DFT results

| compound | space group | case | theory | electronic DOS in a window of about ±0.2 eV centered on the Fermi energy [states/eV per atom] |
|---|---|---|---|---|
| Cu$_{4}$ScY$_{5}$ | P4/mmm | (110) slab, thickness t = 4.8 Å | HSE06 | 0.694 |